Calculations on BaSrCa2P2O [I4mm] (+0.5% uniaxial strain along [001]) with HSE06 (remark: without LO-TO splitting) yield a highest optical phonon frequency at Γ of 382 cm^-1. Calculations on monoclinic BeMg3Te4 [#8] with v2-sregTM yield a computed electronic band gap of 2.61 eV.